{"compound": "cubic MgZrRhZn", "space_group": "No. 216", "method": "LDA", "density of states within about 0.2 eV of the Fermi level [states/eV per atom]": 0.703, "mean Fermi velocity [10⁵ m/s]": 4.135, "shear modulus (Hill average) [GPa]": 43.90, "Young's modulus (Hill average) [GPa]": 118.8, "elastic constant C11 [GPa]": 169.8, "elastic constant C12 [GPa]": 117.4}
{"compound": "orthorhombic Pt2AgZn", "space_group": "No. 47", "method": "HSE06", "density of states within about 0.2 eV of the Fermi level [states/eV per atom]": 0.267, "mean Fermi velocity [10⁵ m/s]": 10.31}
{"compound": "cubic Cr3Ge", "space_group": "No. 223", "system": "(111) in-plane biaxial strain of -4.5%, no out-of-plane cell relaxation", "method": "v2-sregTM", "density of states within about 0.2 eV of the Fermi level [states/eV per atom]": 0.682}
{"compound": "tetragonal MoV2N", "space_group": "No. 129", "method": "PBEsol", "density of states within about 0.2 eV of the Fermi level [states/eV per atom]": 0.673, "shear modulus (Hill average) [GPa]": 109.5, "Young's modulus (Hill average) [GPa]": 289.5, "elastic constant C11 [GPa]": 452.7, "elastic constant C12 [GPa]": 211.9, "elastic constant C13 [GPa]": 168.7}